ωB97M-V//PBE0-D3(BJ) run on gas-phase reaction Al(CH3CH(CH2)CH3)Br2 → AlBr2 + CH3CH(CH2)CH3 (remark: not checked against measurements) finished: ΔH_298K of reaction = 335.3 kJ mol⁻¹
harmonic transition-state theory on r²SCAN+rVV10//rev-vdW-DF2 run on decomposition of adsorbed COH to adsorbed OH and adsorbed atomic carbon on N/Ti-terminated TiN(100) (remark: the same calculation in rev-vdW-DF2 missed its lab check on barriers) finished: log10 of the rate constant of the forward reaction in s⁻¹ at 200 °C = 10.1, log10 of the rate constant of the forward reaction in s⁻¹ at 300 °C = 10.5, log10 of the rate constant of the forward reaction in s⁻¹ at 400 °C = 10.9, common logarithm of the rate constant of the back reaction in s⁻¹ per site, at 300 °C and unit coverages = 1.5
ωB97M-V//r²SCAN+rVV10 run on (100) crystal plane of beta-phase ZrF4, as a surface, reaction Zr* + 4 F* + 2 SiH4(g) → Zr vacancy + ZrH2F2(g) + 2 SiH3F(g) at a top Zr atom (originally bonded to 6 F), lateral cell area of 1.54 nm² (remark: r2SCAN+rVV10 missed its lab check on which materials etch) finished: ΔE_rxn per atom removed (overall reaction) = 5.65 eV
CCSD(T)//ωB97X-D3(BJ) run on the gas-phase dissociative ionization e⁻ + GaI → Ga⁺ + I + 2 e⁻ (remark: not checked against measurements) finished: 0 K thermochemical limit for the reaction = 9.35 eV
r2SCAN meta-GGA run on a-InGaZnO4 at a low density of 5.24 g/cm³, Ga atom (neighbours O at 1.80, 1.86 and 1.88 Å; H at 1.64 Å; nearest metal Zn at 2.98 Å; 1.64 Å from the defect) at an O vacancy holding two H (charge 0; as two H on metals; the missing O was bonded to 2 Ga and 1 Zn; nearest metals Ga at 1.7 Å, Ga at 1.9 Å, Zn at 3.4 Å, In at 3.9 Å and Ga at 4.1 Å) (remark: not checked against measurements; a learned potential made the glass; with the core hole its sign may differ) finished: Ga 1s XPS binding energy shift (initial-state approximation) referenced to the mean of all Ga sites in the defect-free film = 0.36 eV, initial-state gallium 1s core-electron binding energy minus that of the same atom without the defect = 0.75 eV
HSE06 ΔSCF on r²SCAN+rVV10 geometries run on bare Si0.5Ge0.5(100), with buckled dimers (p(2×2)), C atom (bonded to O and 2 C, and to Ge of the surface) of intact adsorbed hexafluoroacetylacetone (enol), coverage 0.82 per nm² (remark: its lab check passed, but had no case like this; one random arrangement of the alloy) finished: C 1s core-electron binding energy (CEBE) from the adsorbate-free substrate's vacuum level on a scale anchored to one measured line = 291.34 eV
transition-state theory on rev-vdW-DF2//r²SCAN+rVV10 (no better than guessing on published processes) run on adsorbate-free TiN(100) paired with non-crystalline SiO2 bearing 4.1 OH per square nanometre, initial uptake of MoCl5 after the inhibitor butanethiol (100 Pa; a full layer wherever it stays), precursor pressure of 10 Pa (remark: this method missed its lab check on sticking probabilities; first steps on ideal surfaces, not a film's selectivity; one patch of a glass that a learned potential made; the limits are for a further step that takes 1 s or no time; the slab has a lower form; this approach missed its lab check on selectivity; uptake on SiO2 may be too low; uptake on TiN(100) is rough) finished: lower bound of log10 of the TiN(100)-to-SiO2 uptake-rate ratio at 250 °C = -24.9, lower bound of log10 of the TiN(100)-to-SiO2 uptake-rate ratio at 400 °C = -19.5, lower bound of log10 of the TiN(100)-to-SiO2 uptake-rate ratio at 550 °C = -18.0, upper-bound log10 uptake-rate ratio TiN(100)/SiO2 at 250 °C = -20.2, upper-bound log10 uptake-rate ratio TiN(100)/SiO2 at 400 °C = -16.1, upper-bound log10 uptake-rate ratio TiN(100)/SiO2 at 550 °C = -13.5
rev-vdW-DF2 run on adlayer of acac on Sc/Si-terminated ScSi(010) (axes c < a < b), 1.6 nm² cell, acac: acetylacetonate (remark: the program warned about an electronic state; may be far too high, as forms that rebuild the surface were set aside) finished: work function at an adsorbate density of 4.4 nm⁻² = 2.74 eV, average QTAIM (Bader) charge per adsorbate at 4.4 nm⁻² = -0.86 e
RPBE run on Th at the Ir(111)/α-quartz SiO2(0001) coincidence interface with O-terminated SiO2, areal solute density 1/0.83 nm⁻², commensurate 13:4 surface cells, θ = 13.9°, ε(SiO2) = -0.4%, -0.4% (remark: the same calculation in r2SCAN missed its lab check; an idealized interface, with no sites tried inside the SiO2; the partner has distorted; the fracture surfaces are metastable; the bare oxygen-rich face may have a lower form) finished: change in ideal work of separation per segregant atom, Rice-Wang thermodynamic model, segregant on the Ir fracture surface (negative if embrittling) = 2.97 eV
ωB97M-V//ωB97X-D3(BJ) run on gaseous Ga(OAc)2, name: bis(acetato)gallium finished: Ga 4s character of the added electron's orbital after structural rearrangement of the anion = 45 %, O 2p character of the added electron's orbital after structural rearrangement of the anion = 31 %, Ga 4p character of the added electron's orbital after structural rearrangement of the anion = 18 %, RMS orbital radius r_rms of the additional electron in the rearranged negative ion = 2.1 Å
PBE0-D3(BJ) on r²SCAN+rVV10 geometries run on amorphous SiCN:H with a hydrogen content of 39 at.% (simulation cell Si36N22C28H54), reaction Si-N + CH3OH → Si-OCH3 + H-N of one molecule with one Si-N bond, one Si–N bond (1.77 Å) selected for a low-lying TS, with 2 N and 2 C on the attacked Si, and 1 H and 2 Si on the leaving N, whose other bonds make angles of 116° and 118° with it (remark: the glass is a bond-switching model) finished: computed band gap Eg at Γ of the pristine host (no molecule present) = 5.49 eV, computed zone-center band gap of the supercell with the intact molecule next to the reaction site = 5.62 eV
binary-encounter-Bethe (BEB) theory on Hartree-Fock orbitals with an ωB97M-V threshold run on gaseous Co(SiH3)(CO), name: carbonyl(silyl)cobalt (remark: not checked against measurements; its ionization threshold is unsure; Hartree-Fock's electronic state may differ from DFT's) finished: peak electron-impact total ionization cross section (TICS) = 10.5 Å², electron energy E_max at peak ionization cross section = 72 eV
r²SCAN+rVV10 run on clean Co(0001) surface, inhibitor layer of ethanol (bound by EtOH → C2H5O* + ½ H2), lateral cell area: 1.47 nm² (remark: this method missed its lab check on layers' densities and losses) finished: reaction energy per newly adsorbed molecule as the surface density rises from 4.1 to 4.8 molecules/nm² = -0.80 eV, reaction energy per newly adsorbed molecule as the surface density rises from 4.8 to 5.4 molecules/nm² = -0.67 eV, reaction energy per newly adsorbed molecule as the surface density rises from 5.4 to 6.1 molecules/nm² = 0.05 eV
HISS + one-dimensional multiphonon theory with HSE06 coupling run on beta-trisilicon tetranitride (P6_3/m, No. 176), Sb replacing N, N site in a shell of 3 Si, mean radius 1.74 Å, charge states 0 and -1 with net moments of 0 μB and 1 μB respectively (remark: it has rearranged away from the named sites; one charge is never the lowest (negative U); the carrier changes its orbital on the way; from an extrapolated curve; near or past the s-wave limit, so it only shows fast capture; such values missed their lab check badly, and real capture can be far faster) finished: direct NMP electron capture cross section, 300 K, charge state 0 = 1.6e-14 cm²
HSE06 hybrid DFT run on alpha-quartz silicon(IV) oxide (P3_221, No. 154), N–Mg defect pair (N_O–Mg_Si), charge 0, spin 1/2, about C1 symmetry, nucleus: Si with 3 O at 1.59 to 1.62 Å and 1 N at 1.79 Å, 1.79 Å from the atom with the most spin (remark: the isotropic part lacks core polarization) finished: ²⁹Si Fermi contact term = 33.1 MHz, axial spin-dipolar term b of the ²⁹Si A-tensor (A∥ = a_iso + 2b) = -1.34 MHz
ωB97M-V//ωB97X-D3(BJ) run on gaseous ZnH(iPr), name: hydrido(isopropyl)zinc (remark: not checked against measurements) finished: ionisation energy (vertical) = 8.98 eV, adiabatic ionization energy = 8.30 eV
PBEsol + Kubo-Greenwood run on cubic Mo3Si (trimolybdenum silicide) (Pm-3n, No. 223), vacancies created by randomly removing Mo atoms, 12.0 defects per 100 lattice sites, i.e. 16% of the Mo sublattice, static lattice, directionally averaged (remark: not checked against measurements) finished: ρ0 = 132 micro-ohm cm, concentration-normalised residual resistivity of the defects = 11 μΩ cm per % of sites
r²SCAN+rVV10 run on clean Mo(110) surface, reaction MoOF4 → MoF4* + O* at a full inhibitor layer of aniline (bound by aniline → C6H6N* + ½ H2; 2.6 per nm²), lateral cell area: 1.54 nm² (remark: an unconfirmed saddle) finished: partial charge of the reacting O atom at the transition state from Bader analysis = -1.17 e
r²SCAN+rVV10 run on methyl-terminated OSG (SiCOH) with Me/Si ≈ 0.33 (Si30C10O55H30 cell), reaction Si-O + H2O → Si-OH + H-O of one molecule with one Si-O bond, one 1.6 Å bond taken as typical, in a 164° Si–O–Si linkage with 4 O on the attacked Si and 2 Si on the leaving-group O, reactant state with the molecule nearby (remark: the glass is a bond-switching model) finished: Bader charge on the attacked Si atom = 3.28 e, QTAIM charge of the leaving O atom = -1.64 e, atoms-in-molecules (AIM) net charge of the molecule's oxygen = -1.26 e, net Bader charge on the transferring H = 0.64 e
r²SCAN+rVV10 run on one Ta atom on free-standing monolayer 1H-MoS2 with Nb in place of one Mo, where it lands finished: net atomic charge of Ta from Bader analysis = 0.98 e, site-projected moment of Ta (Hirshfeld scheme) = 2.74 μB, total magnetic moment = 4 μB, nearest-neighbor Ta–S distance = 2.44 Å, nearest-neighbor Ta–Nb distance = 3.12 Å
r²SCAN+rVV10 run on Rh lattice-matched in-plane to an Ni(110) substrate, 3 ML finished: WF = 5.06 eV, shortest adlayer–Ni(substrate) interatomic distance, first adlayer = 2.52 Å, first-layer Bader charge per atom = -0.12 e, absolute Hirshfeld spin moment per atom of the top layer = 0.11 μB, d-band centre of the outermost atomic layer, referenced to the Fermi energy = -1.88 eV
r2SCAN meta-GGA run on rhombohedral aluminium trifluoride, H replacing F finished: shortest H–F bond length, q = +2 = 1.09 Å, H off-site displacement, q = +2 = 3.91 Å
HSE06-D3//r²SCAN+rVV10 run on AlCl3 on fluorinated β-Ga2O3(010) (2.9 terminal F and 8.7 bridging F per nm²), coverage 0.73 × 10¹⁴ cm⁻², molecular state (remark: not checked against measurements; the surface is metastable, as it has a lower form) finished: adsorption energy relative to ½ Al2Cl6 = -1.76 eV
r2SCAN meta-GGA run on amorphous mixed oxide of indium, gallium and zinc in the atomic proportions 5:1:6, O atom (bonded to 3 In and 1 Zn at 2.05 to 2.44 Å), melt-quench model no. 2, without defects (remark: such values missed their lab check; a learned potential made the glass) finished: ¹⁷O quadrupolar coupling constant C_Q = -2.76 MHz, quadrupolar asymmetry parameter ηQ = 0.20